Computed values

According to PBE+U, triclinic CuV2O4 (copper vanadium oxide) in P-1 has a volume of 11.1 Å³ per atom.
At the SevenNet-0 (machine-learned potential) level, Na5Pb2O6 in P-31m shows a volume of 16.0 Å³ per atom.
According to DFT (PBE), TiSiO4 in R-3m (at 4 GPa) has an electron effective mass of 1.25 electron masses.
According to PBE+D3(BJ), hexagonal Mo1 Re1 S2 Se2 in P-6m2 has a density of states within about 0.2 eV of the Fermi level of 0.386 states/eV per atom.
At the rev-vdW-DF2 level, hexagonal Al1 B1 N2 in P-6m2 shows a lattice constant a of 2.875 Å, a lattice constant c of 6.905 Å, a density of 2.211 g/cm³ and a mean distance to the nearest neighbour of 1.660 Å.
According to r2SCAN meta-GGA, orthorhombic tritungsten carbide (W3C) in Pnma has a longest distance from W to its first shell of neighbours of 2.233 Å.
According to DFT (PBEsol), tetragonal ordered Zr0.5Ti0.5O2 in I-4m2 (-1% equibiaxial strain in (001)) has a lattice constant a of 3.848 Å, a lattice constant c of 10.29 Å, a density of 4.427 g/cm³, a mean distance to the nearest neighbour of 1.975 Å, a shortest distance from Ti to its first shell of neighbours of 1.963 Å and a longest distance from Ti to its first shell of neighbours of 1.975 Å. Experimentally, unstrained Zr0.5Ti0.5O2 (orthorhombic, Pbcn) has a density of 5.15 g/cm³ (theoretical density from unit cell).
At the DFT (PBE) level, orthorhombic Al1 As2 In2 Sb1 in Imm2 (-1.2% equibiaxial strain in (010)) shows a volume of 29.4 Å³ per atom.
According to PBE+SOC, hexagonal ordered Ba0.5Sr0.5Pt5 in P6/mmm (+2% equibiaxial strain in (0001)) has a density of states within about 0.4 eV of the Fermi level of 0.823 states/eV per atom.
According to DFT (PBEsol), tetragonal B2 C1 Ni2 Pr1 in I4/mmm (biaxially strained by +2.4% in the (110) plane, cell otherwise fixed) (remark: doubtful: the cells may be in different spin or electronic states, so their differences needn't come from the stated change) has a magnetic moment of 0.36 μB per atom.
At the r2SCAN meta-GGA level, tetragonal ordered Zr0.75Ti0.25N in I4/mmm shows a density of states within about 0.4 eV of the Fermi level of 0.390 states/eV per atom and an energy relative to the P4/mmm order of 3.024 meV/atom.
According to DFT (PBEsol), monoclinic Mn3Fe4Ni intermetallic in C2/m has a magnetic moment of 1.59 μB per atom.
At the DFT (PBE) level, rhombohedral Mn4Co8Ga3Ge (manganese cobalt gallium germanide) in R-3m shows a formation energy of -0.24 eV per atom.
At the bond-order (force field) level, Cd8Se3Te5 in Pm (-3.6% uniaxial strain along [010]) shows an energy relative to the unstrained cell of 5.644 meV/atom and a uniaxial stress, positive in tension of -1.582 GPa.
According to DFT (PBE), Co3Pt2Ni3 in P4mm has a density of states within about 0.2 eV of the Fermi level of 1.132 states/eV per atom, a spin polarisation near the Fermi level of -59.34 % and a largest spin moment on one atom of 1.812 μB.
According to DFT (PBE), orthorhombic Ge2 O6 W1 in C222 has a density of states within about 0.2 eV of the Fermi level of 0.188 states/eV per atom.
At the DFT-LDA level, monoclinic Cd5 Pb1 S2 Se4 in Cm (remark: doubtful) shows a hole mass (harmonic mean over directions) of 0.828 m_e.
At the DFT (PBEsol) level, rhombohedral C1 Hf3 N1 in R3m shows a resistivity times mean free path, ρλ (along c) of 17.37 10⁻¹⁶ Ω m².
According to r2SCAN meta-GGA, tetragonal PbCaZr2O6 (lead calcium zirconium oxide) in I-42m has a calculated smallest direct gap of 3.824 eV.
At the DFT-LDA level, orthorhombic nickel monosilicide (NiSi) in Pmmn shows a density of states within about 0.2 eV of the Fermi level of 0.267 states/eV per atom and a mean Fermi velocity of 5.990 10⁵ m/s.
According to PET-OMat-S (machine-learned potential), trigonal As1 Cd1 Ge1 N1 in P3m1 (remark: without LO-TO splitting) has a highest zone-center phonon of 657 cm⁻¹.
According to DFT (PBEsol), monoclinic MnFeAlSb (manganese iron aluminum antimonide) in P21 has a calculated band gap of 0.00 eV.
At the HSE03 level, tetragonal aluminum niobate (AlNbO4) in P-4m2 (in the ScNbO4 lattice) shows a calculated band gap of 2.76 eV.
According to HSE06 hybrid DFT, a 2D slab of molybdenum disulfide (MoS2) has a calculated band gap of 2.31 eV.
According to MACE-MPA-0 (machine-learned potential), trigonal Cu2InScO4 (copper indium scandium oxide) in P-3m1 has a lowest optical phonon at the zone centre (negative if imaginary) of 36.14 cm⁻¹.
According to PBE+U, trigonal K14Mn2O9 (potassium manganese oxide) in P-3 has a volume of 21.4 Å³ per atom.
At the SevenNet-0 (machine-learned potential) level, orthorhombic BaSrTa2O6 (barium strontium tantalum oxide) in Amm2 shows a shear modulus (Hill average) of 52.62 GPa and a Young's modulus (Hill average) of 138.6 GPa.
At the SevenNet-0+D3(BJ) (machine-learned potential) level, tetragonal ordered Hf0.5Zr0.5O2 in P-4m2 ([110], [001] shear strain component = +3.38%) shows an energy relative to the unstrained cell of 0.593 meV/atom and a shear stress of 0.586 GPa.
According to DFT (PBEsol), triclinic Hf2 N2 O1 in P-1 has a volume of 12.3 Å³ per atom.
At the rVV10 level, trigonal chromium diselenide (CrSe2) in P-3m1 ([11-20] axis strained uniaxially by +1%) shows a density of states within about 0.2 eV of the Fermi level of 0.602 states/eV per atom, a mean Fermi velocity of 3.684 10⁵ m/s, a spin polarisation near the Fermi level of 66.19 %, a largest spin moment on one atom of 2.425 μB, an energy relative to the unstrained cell of 0.522 meV/atom and a uniaxial stress, positive in tension of 0.799 GPa.
At the DFT (PBEsol) level, Ag4In in P-6m2 (+3.6% biaxial strain in the (0001) plane) shows a lattice constant a of 3.095 Å, a lattice constant c of 22.49 Å, a density of 9.726 g/cm³, a mean distance to the nearest neighbour of 2.861 Å, a shortest distance from Ag to its first shell of neighbours of 2.829 Å and a longest distance from Ag to its first shell of neighbours of 3.095 Å.
At the MACE-MPA-0 (machine-learned potential) level, tetragonal NaYBi intermetallic in I4/mmm (-4.5% equibiaxial strain in (001)) shows a volume of 26.8 Å³ per atom.